Simulation summary

Compound  Space group  Case  Method  Remark  Result  experiment
HfN3Zr2  C2/m  -  GGA-PBEsol  -  lattice parameter along the a axis 5.553 angstrom; lattice parameter b 9.622 angstrom; c-axis lattice parameter 5.557 angstrom; crystallographic density D_x 9.558 g/cm3; mean nearest-neighbour distance 2.249 angstrom; ∠(a, c) of the conventional cell 109.4 degrees  -
Ge2Pd2Sr(100) surface  I4/mmm  4.4 Å film  GGA-PBEsol  -  surface energy γ 1.01 J/m2  -
rhombohedral MoS2  -  2D sheet, 4 layers  GGA-PBE  doubtful  E_vac − E_CBM 4.45 eV  MoS2 (P63/mmc): electron affinity 4 eV
MoTaW2(001) surface  C2/c  6.8 Å film  GGA-PBEsol  -  density of states within about 0.2 eV of the Fermi energy 0.967 states/eV per atom  -